Calculated properties

Calculations on Fr3AlF6 (space group Fm-3m) with r²SCAN yield a hull distance of 0.0 meV/atom, a mass density of 6.40 g/cm^3 and a SOC-corrected formation energy of -3.352 eV atom⁻¹. With r²SCAN, we obtain for Y2AgAl (space group P4/mmm) an Y–Ag nearest-neighbor distance of 3.15 Å and an Y–Al nearest-neighbor distance of 3.15 Å. With r²SCAN+U+rVV10, we obtain for Cl6LiMnSr (space group C2, monoclinic) a magnetic Curie temperature of 9.5 K, a mean-field ordering temperature of 13 K, a θ_CW of 13 K, a width of the magnon spectrum of 2.9 meV, a spin-wave stiffness coefficient of 11 meV Å² and an A_ex of 0.08 pJ/m. With r²SCAN, we obtain for Cs3O21P7Pb2 (space group P-1, triclinic) a hull distance of 0.0 meV/atom, a cohesive energy per atom of 5.07 eV atom⁻¹, a mass density of 4.18 g/cm^3 and a SOC-corrected formation energy of -2.288 eV atom⁻¹. With r²SCAN, we obtain for BCo2Zn (space group C2/m, monoclinic) a d ln μ/d ln V of the magnetic moment μ of 1.41 and a hydrostatic bulk modulus of 189 GPa. Calculations on GaIrZr4 (space group I422, tetragonal) with r²SCAN yield a resistivity × MFP, worst axis of 44.6 ×10⁻¹⁶ Ω m². Calculations on Ga6V6Zr (space group Immm, orthorhombic) with r²SCAN yield a Zr 4d PDOS per atom integrated over occupied states of 3.1, a mean energy of the filled zirconium 4d states measured from the Fermi level of -1.85 eV, a V 3d PDOS per atom integrated over occupied states of 3.9, a mean energy of the filled vanadium 3d states measured from the Fermi level of -1.46 eV, a Ga 4s PDOS per atom integrated over occupied states of 1.2 and a mean energy of the filled gallium 4s states measured from the Fermi level of -6.36 eV. Calculations on As2CaCuY (space group P6_3mc, hexagonal) with r²SCAN yield an absorptive part of the interband relative permittivity at 0.5 eV of 0.00, an absorptive part of the interband relative permittivity at 0.75 eV of 0.00, an absorptive part of the interband relative permittivity at 1 eV of 0.02, an absorptive part of the interband relative permittivity at 1.25 eV of 0.81, an absorptive part of the interband relative permittivity at 1.5 eV of 2.7 and an absorptive part of the interband relative permittivity at 2 eV of 23. Calculations on Ir3Se4Te2 (space group C2/m, monoclinic) with r²SCAN yield an unscreened intraband plasma energy of 2.06 eV, a minimum unscreened plasma energy over polarizations of 1.19 eV, a lowest plasmon energy ħω_pl of 21.35 eV, a solar absorptivity of the opaque material of 53 %, a T_vis of a 10 nm film of 21 % and a width of the photon-energy range with hyperbolic dispersion of 0.00 eV. With r²SCAN, we obtain for Ir5PdY6 (space group Immm, orthorhombic) a formation energy per atom of -0.9 eV atom⁻¹. Calculations on AgAuY2 (space group P4/mmm, tetragonal) with r²SCAN yield a resistivity × MFP, worst axis of 13.2 ×10⁻¹⁶ Ω m². With r²SCAN, we obtain for Cs2O8S2 (space group P2_1/c, monoclinic) a density-of-states mass of conduction electrons of 19 mₑ, a conduction-band effective DOS at 300 K of 2.1e+21 cm^-3, an energy separation to the next conduction band of 0.00 eV, a valence-band density-of-states effective mass of 28 mₑ, an effective density of states at the valence band edge at 300 K of 3.6e+21 cm^-3 and a splitting of the top two valence bands of 0.00 eV.